DFT results

Task: estimate the r²SCAN+U+rVV10 result for Tl4VCl7 (C2/m).
Answer: electron density-of-states effective mass 12 m₀, effective DOS N$_{c}$ (T = 300 K) 1.1e+21 cm⁻³, separation between the lowest conduction band and the next one of the same spin 1.13 eV, hole effective mass m$_{h}$* 1.6 m₀, effective hole mass for density of states calculations 2.4 m₀ and N$_{v}$ at room temperature 9.5e+19 cm⁻³

Task: estimate the r2SCAN meta-GGA result for monoclinic Ca$_{3}$USc$_{2}$P$_{6}$ (C2/m).
Answer: ΔE(VB1–VB2) 0.00 eV

Q: What does r²SCAN+rVV10 give for Sr(XeF2)3(PF6)2 (C2/m)?
A: The formation energy is -2.26 eV per atom.

Task: estimate the HSE06 hybrid DFT result for monoclinic RbBiGeS$_{4}$ (P2$_{1}$/c).
Answer: calculated direct gap E$_{g}$^dir 2.71 eV, calculated band gap with SOC 2.17 eV and calculated minimum vertical band gap in the presence of SOC 2.31 eV
Measurements on RbBiGeS4 (monoclinic) find a band gap of 2.23 eV.